Within PET-OMat-S+D3(BJ) (machine-learned potential), YScAl2N4 (C2/m) is found to have an energy of formation of -1.56 eV per atom.
SrZrO3 (Pnma) (+2% biaxial strain in the (001) plane) was studied in G0W0+BSE, where its refractive index at 589 nm with excitons equals 2.145.